First-principles data

Calculations on a Si atom (bonded to 4 O at 1.60 to 1.65 Å; 3.1 Å from the defect's centre; 1.7 Å into the amorphous SiO2 from the interface) at interstitial H (charge -1; 1.1 Å into the orthorhombic HfO2 from the interface) in a stack of orthorhombic HfO2(100) on amorphous SiO2 with PBEsol ΔSCF on HSE06 geometries (remark: atoms' shifts narrowly missed their lab check; one small model of the interface; the frozen core made Si's shifts 12% too large in test molecules) yield a defect-induced shift in the Si 2p binding energy of the same atom of -0.30 eV, a contribution of initial-state effects to the silicon 2p XPS shift compared with the same atom without the defect of -0.30 eV and a ΔE_B^final(Si 2p), screening term only, vs. the same atom without the defect of 0.00 eV. With PBEsol ΔSCF on HSE06 geometries, we obtain for a Si atom (bonded to 1 H at 1.48 Å and 3 C at 1.87 to 1.88 Å; bonded to the added H; 0.8 Å into the 4H-SiC from the interface at the Si face (0001) of 4H-SiC) at interstitial H (charge -1; 0.7 Å into the amorphous SiO2 from the interface at the Si face (0001) of 4H-SiC) in a stack of nitrided SiO2 on the 4H-SiC{0001} faces (remark: atoms' shifts narrowly missed their lab check; one small model of the interface; the frozen core made Si's shifts 12% too large in test molecules) a Si 2p CLS vs. the mean BE inside defect-free 4H-SiC of -0.58 eV, an initial-state term of the Si 2p XPS chemical shift, measured from the mean peak position within the 4H-SiC of the defect-free model of -0.81 eV and a final-state contribution to the Si 2p core-level shift relative to the mean line inside defect-free 4H-SiC of 0.23 eV.